Simulation summary

DD-RSH-CAM run on rock-salt PbSe (space group Fm-3m), As on Pb's site finished: As–Se nearest-neighbour bond length for charge +1 = 2.46 Å, Δr(As) from the lattice site, q = +1 = 0.44 Å